Crystal, Symmetry, System, Theory, Remark, Result
ScBiSe, P4/nmm, "neutral O interstitial, 24-atom cell", MS-PBEl, -, density of states within about 0.4 eV of the Fermi energy 0.380 states/eV per atom
MnS2, R-3m, "freestanding sheet, 1L", vdW-DF2, -, magnetic moment 0.98 μ_B/atom
AcGaF6, R-3m, "(11-20) surface, 3.6 Å thick film", r2SCAN+D4, -, electron affinity χ 2.44 eV
HfW2RuO8, Cmm2, -, OFR2, doubtful: it includes the strain energy of another functional's geometry, formation energy -2.18 eV/atom